First-principles data

- Al2AsSb (R3m): TPSS (remark: doubtful: it includes the strain energy of another functional's geometry) formation energy per atom -0.3 eV atom⁻¹
- Hg8WSSe6 (P3m1): DFT-LDA (remark: doubtful: it includes the strain energy of another functional's geometry) formation energy per atom 0.3 eV atom⁻¹
- YInP2 (P4/mmm): rVV10 formation energy per atom -0.7 eV atom⁻¹
- Lu2ScAlO6 (P-6m2): r2SCAN meta-GGA (remark: doubtful: it includes the strain energy of another functional's geometry) formation energy per atom -3.8 eV atom⁻¹
- CdGa2O4 spinel: DFT (PBEsol) formation energy per atom -1.7 eV atom⁻¹; vs expt.: formation enthalpy -324.1 kcal/mol (298 K)
- PbSi3O8 (Cmmm): DFT-LDA (remark: doubtful: it includes the strain energy of another functional's geometry) formation energy per atom -2.4 eV atom⁻¹
- Mg2HgS2Se (P3m1): DFT (PBEsol) formation energy per atom -1.0 eV atom⁻¹
- CuZn2AlSe4 (I-42m): DFT (PBE) formation energy per atom -0.7 eV atom⁻¹
- Cs2TiBrI5 (I4mm): DFT (PBEsol) formation energy per atom -1.4 eV atom⁻¹
- SiGeSeS3 (P1): DFT (PBEsol) formation energy per atom -0.5 eV atom⁻¹
- KRbBi2F8 (P2/m): SevenNet-0+D3(BJ) (machine-learned potential) formation energy per atom -2.6 eV atom⁻¹
- Sn3Ge8Si3 (Cm): SevenNet-0 (machine-learned potential) formation energy per atom 0.0 eV atom⁻¹
- HfZrV2S8 (P2/m), ferromagnetic configuration: PBE+D3(BJ) formation energy per atom -1.2 eV atom⁻¹
- ordered Hf0.5Zr1.5V (Fd-3m): DFT (PBE) formation energy per atom 0.1 eV atom⁻¹
- InGaTe2 (P4/mmm): DFT (PBEsol) formation energy per atom -0.2 eV atom⁻¹
- TiZr2HfSi4 (Pmm2): PET-OMat-S (machine-learned potential) formation energy per atom -0.5 eV atom⁻¹
- LuAlO3 (I4/mcm): DFT (PBE) formation energy per atom -3.2 eV atom⁻¹
- ZrTaN2 (P-3m1): DFT (PBE) formation energy per atom -1.1 eV atom⁻¹
- AlRe3 (Fm-3m): PET-MAD-S 1.6 (machine-learned potential) formation energy per atom 0.0 eV atom⁻¹
- SrPbZr2O6 (Pmm2): DFT (PBEsol) formation energy per atom -3.0 eV atom⁻¹
- AuAlTe2 (P-6m2): PBE+D3(BJ) formation energy per atom 0.2 eV atom⁻¹
- Hg2AsI (R3m): DFT-LDA formation energy per atom -0.2 eV atom⁻¹
- VSnS4 (Cmmm): DFT (PBEsol) formation energy per atom -0.5 eV atom⁻¹
- InPbSi (P63/mmc): MACE-MPA-0 (machine-learned potential) formation energy per atom 0.4 eV atom⁻¹
- Ca10As5ClBr4 (R-3m): PET-OMat-S (machine-learned potential) formation energy per atom -1.6 eV atom⁻¹
- Y2Sc2AlN5 (C2/m): SCAN (remark: doubtful: it includes the strain energy of another functional's geometry) formation energy per atom -1.8 eV atom⁻¹
- Sc3B5As8 (Pm): DFT-LDA (remark: doubtful: it includes the strain energy of another functional's geometry) formation energy per atom -0.2 eV atom⁻¹
- Sm2Y2ZrFe25 (Cmmm): DFT (PBE) formation energy per atom 0.0 eV atom⁻¹
- FeNiHgPb (P4mm): PET-OMat-S (machine-learned potential) formation energy per atom 0.4 eV atom⁻¹
- BaSrHfSnO6 (Pmmm): MACE-MPA-0 (machine-learned potential) formation energy per atom -2.9 eV atom⁻¹
- Ga7Sb6As (R3m): MS2 (remark: doubtful: it includes the strain energy of another functional's geometry) formation energy per atom -0.1 eV atom⁻¹
- BeCo3O4 (I-42m): DFT (PBEsol) (remark: not the ground state) formation energy per atom -1.2 eV atom⁻¹